{"compound": "CuYOTe", "space_group": "P4/nmm, No. 129", "system": "P = 5 GPa", "method": "PET-OMat-S (machine-learned potential)", "remark": "without LO-TO splitting", "highest Γ-point phonon frequency [cm⁻¹]": 503}